crystal; space group; case; method; remark; kL (T = 200 K) [W m⁻¹ K⁻¹]; kL (T = 400 K) [W m⁻¹ K⁻¹]; kL (T = 600 K) [W m⁻¹ K⁻¹]
ZnInGaO4 (IGZO); R3m; As at the Zn position, orientationally averaged, ordered configuration, 1×10²⁰ cm⁻³ defects in the +1 charge state, without scattering by free carriers; r2SCAN + T-matrix and Boltzmann transport; "this method missed its lab check on dopants that give free carriers; the defect's scattering is probably a little low; the real, disordered material conducts heat much less well"; 26.9; 13.2; 8.94